| Formula | Case | Theory | Shortest Ti-Ni distance from the solute [Å] | Shortest Ti-Al distance from the solute [Å] | Bader charge of the Ti solute [e] | Voronoi volume of the Ti solute [Å³] |
|---|---|---|---|---|---|---|
| Ti substituting for Al at the Σ7 (321)[-111] symmetric tilt grain boundary in CsCl-type NiAl | most stable site, one solute atom per 0.92 nm² | r2SCAN meta-GGA | 2.44 | 2.73 | 1.41 | 13.7 |